Calculated properties

* Au5Al (P4/mmm): HSE06 hybrid DFT (remark: doubtful: it relaxed to a cell whose proportions differ from the given one's by over 8%) density of states within about 0.2 eV of the Fermi level 0.236 states/eV per atom
* MgRh2O6 (P-31m): MS1 density of states within about 0.2 eV of the Fermi level 0.830 states/eV per atom
* CrNi2 (P63/mmc), at the lattice parameters of CrRh2: DFT (PBEsol) density of states within about 0.2 eV of the Fermi level 1.683 states/eV per atom, spin polarisation near the Fermi level -12.50 %, largest spin moment on one atom 0.309 μB
* Fe2P-type Pd2Ge, applied [0001]–[11-20] shear of +5.4%: DFT (PBEsol) density of states within about 0.2 eV of the Fermi level 0.243 states/eV per atom, energy relative to the unstrained cell 11.94 meV/atom, shear stress 4.766 GPa
* W2Nb (Cmmm), on the lattice of W2Re: vdW-DF-cx density of states within about 0.2 eV of the Fermi level 0.428 states/eV per atom
* SrAgSb (P-6m2): DFT-LDA density of states within about 0.2 eV of the Fermi level 0.243 states/eV per atom, mean Fermi velocity 3.992 10⁵ m/s, shear modulus (Hill average) 28.74 GPa, Young's modulus (Hill average) 73.45 GPa, elastic constant C11 127.8 GPa, elastic constant C12 61.23 GPa
* Mn3FeAl4 (P4/mmm), +3% (110) biaxial strain: HSE03 (remark: doubtful: it relaxed to a cell whose proportions differ from the given one's by over 8%) density of states within about 0.2 eV of the Fermi level 0.360 states/eV per atom, spin polarisation near the Fermi level -51.17 %, largest spin moment on one atom 4.101 μB, energy relative to the unstrained cell 10.94 meV/atom, mean in-plane stress, positive in tension 3.836 GPa
* MgCuTe2 (Amm2), at the lattice parameters of MgAgTe2: WC density of states within about 0.2 eV of the Fermi level 0.493 states/eV per atom, mean Fermi velocity 4.459 10⁵ m/s
* PtIn2 (Fm-3m), +1.2% biaxial strain in the (111) plane: r2SCAN meta-GGA density of states within about 0.2 eV of the Fermi level 0.365 states/eV per atom, mean Fermi velocity 11.79 10⁵ m/s, energy relative to the unstrained cell 2.497 meV/atom, mean in-plane stress, positive in tension 1.551 GPa
* Gd2MnCo2 (Immm): DFT (PBEsol) (remark: not the ground state) density of states within about 0.2 eV of the Fermi level 1.114 states/eV per atom, spin polarisation near the Fermi level -18.27 %, shear modulus (Hill average) 25.32 GPa, Young's modulus (Hill average) 69.74 GPa, largest spin moment on one atom 6.920 μB, Poisson's ratio (Hill average) 0.377
* Hf2CrRh (P4/mmm): r²SCAN+rVV10 density of states within about 0.2 eV of the Fermi level 0.540 states/eV per atom, mean Fermi velocity 3.807 10⁵ m/s, spin polarisation near the Fermi level -49.60 %, largest spin moment on one atom 1.754 μB
* TaAu2Al (P63/mmc), on the lattice of ZrAu2Al: r²SCAN+SOC density of states within about 0.2 eV of the Fermi level 0.537 states/eV per atom